DFT results

compound, symmetry, method, real dielectric function ε_1(633 nm), imaginary relative permittivity (2nk) at 633 nm
rhombohedral W-Cr-Fe compound W2Cr3Fe, R-3m, r²SCAN, 3.6, 38
monoclinic V-Ni-Pt compound V2Ni3Pt4, C2/m, r²SCAN, -6.0, 66
cubic Mg2Sc6CN, Fm-3m, r²SCAN, 6.7, 16
tetragonal calcium copper silver arsenide (Ca2Cu3AgAs4), P-4m2, r²SCAN, 7.7, 5.3
tetragonal Ni-Ir compound Ni8Ir, I4/mmm, r²SCAN, -15, 25
Ta2NbMo3, P4/mmm, r²SCAN, -3.3, 17
hexagonal praseodymium zinc germanide (Pr2Zn6Ge3), P-62m, r²SCAN, 16, 40
orthorhombic tantalum iridium boride (TaIrB3), Cmcm, r²SCAN, 0.95, 22
TaCo2Rh, P4/mmm, r²SCAN, 24, 44
orthorhombic La-Mg-Al compound LaMg7Al5, Imm2, r²SCAN, -24, 24
BaNiIrGa, R3m, r²SCAN, -3.1, 14
hexagonal Na-Hg compound NaHg2, P6/mmm, r²SCAN, -3.5, 15
tetragonal V-Rh-Zn compound V2Rh3Zn, P4/mmm, r²SCAN, -4.1, 32
rhombohedral Ti5C3As2, R-3m, r²SCAN, 1.9, 19
monoclinic PtAgBr2F4, C2/m, r²SCAN, 3.6, 2.7
orthorhombic Cu-Ag-Ga compound Cu2AgGa, Pmmn, r²SCAN, -15, 6.5
tetragonal Ti-V-Co compound Ti2VCo3, P4/mmm, r²SCAN, 14, 21
hexagonal Rh6ScSiAs3, P-6m2, r²SCAN, 6.3, 22
tetragonal strontium gold aluminum germanide (Sr2Au3Al4Ge), P-4m2, r²SCAN, -7.1, 14
VW4Mo4, Fmmm, r²SCAN, -0.46, 26
tetragonal francium silver bromide (Fr3Ag2Br7), I4/mmm, r2SCAN+rVV10, 0.24, 1.4
hexagonal cerium copper germanide (CeCuGe), P63/mmc, r²SCAN, 0.84, 18
hexagonal Sc-Ir-Al compound Sc2Ir3Al, P63/mmc, r²SCAN, -0.19, 19
SmNi2Sb2, P4/nmm, r²SCAN, 0.06, 19